Simulation summary

Rb2CdBr4 in P2_1/m, No. 11 was studied in r2SCAN+rVV10, where its enthalpy of formation equals -1.58 eV per atom.
Within r2SCAN+rVV10 shifted to the HSE06 gap, LaBrClF in R3m, No. 160 is found to have a RI at 589 nm (polarization ⊥ c) of 1.86 and a refractive index for 589 nm light polarised parallel to the c-axis of 1.83.
Within r2SCAN+rVV10, SrCdBiI in R-3m is found to have an average Bader volume of Sr of 21.1 Å³, an average Bader volume of Cd of 25.5 Å³, an average Bader volume of Bi of 43.8 Å³ and an average Bader volume of I of 56.5 Å³.
Sr2Ag3In2 in Cmcm was studied in DFT-r2SCAN, where its C11 equals 71.8 GPa, its C12 equals 27.8 GPa, its C13 equals 39.8 GPa, its C22 equals 85.7 GPa, its C23 equals 33.0 GPa and its C33 equals 72.7 GPa.
SrPtAuGa2 in P4/nmm, No. 129 was studied in DFT-r2SCAN, where its reflectance at 450 nm equals 67 %, its reflectance at 550 nm equals 66 %, its reflectance at 633 nm equals 68 % and its reflectance at 650 nm equals 68 %.
LaNiCuAl2 in P4/nmm, No. 129 was studied in DFT-r2SCAN, where its Cu quadrupolar asymmetry parameter ηQ equals 0.00, its Cu quadrupolar coupling constant CQ (absolute value) equals 3.54 MHz and its highest NQR transition frequency for Cu equals 1.77 MHz.
Within r2SCAN+U+rVV10, LiTl2CrBr6 in P2_1/c, No. 14 is found to have a theoretical Eg of 1.59 eV.
Ruthenium-99 Mössbauer spectra of VNiRuGe in I-4m2, No. 119 was studied in DFT-r2SCAN, where its isomer shift (IS) at the Ru site relative to Ru metal equals -0.27 mm/s, its nuclear quadrupole coupling constant of ruthenium equals -0.02 mm/s, its Vzz(Ru) equals -0.32 ×10²¹ V/m² and its Ru quadrupolar asymmetry parameter ηQ equals 0.00.
CaNiAlSi2 in I-4m2 was studied in DFT-r2SCAN (remark: metallic, and in good metals electrons carry most of the heat), where its K/G equals 1.54, its longitudinal sound velocity vL equals 7.18 km s⁻¹, its shear wave velocity equals 4.23 km s⁻¹, its average sound velocity equals 4.69 km s⁻¹, its characteristic Debye temperature Θ equals 550 K and its theoretical minimum κL equals 1.3 W/(m·K).
Ti3N2 in R-3c, No. 167 was studied in DFT-r2SCAN, where its bare plasma frequency ωpl equals 2.92 eV, its rms Fermi velocity ⟨v_F²⟩^(1/2) equals 3.10 ×10⁵ m/s, its λ × ρ0 equals 19.1 ×10⁻¹⁶ Ω m², its smallest intraband plasma frequency equals 2.66 eV, its ωp,max equals 3.39 eV and its ρλ along the most favorable axis equals 14.6 ×10⁻¹⁶ Ω m².
K3LiRhO4 in C2/c, No. 15 was studied in DFT-r2SCAN, where its conduction-band effective mass equals 48.00 m0.
Hf5SnGe2 in I4/mcm, No. 140 was studied in DFT-r2SCAN, where its Ge 4s orbital occupancy per atom equals 1.3, its DOS-weighted average of E − EF over occupied Ge 4s states equals -9.18 eV, its Ge 4p orbital occupancy per atom equals 3.0 and its DOS-weighted average of E − EF over occupied Ge 4p states equals -3.16 eV.